First-principles data

| Compound | System | Theory | TS bond distance of the O–O bond cleaved in the reaction [Å] | Lower limit of the transition-state imaginary vibrational frequency [cm-1] |
|---|---|---|---|---|
| H-terminated Si(111) (one H per surface Si atom) | etch step H2O2(g) → H2O (near the surface, with no covalent bond to it) + O (on a further Si), with the surface's Si-Si parted, and Si-H formed (the first reaction of H2O2 near the Si-Si back bond of (*Si)3Si(OH)), lateral cell size: 1.15 nm² | r²SCAN+rVV10 | 1.79 | 619 |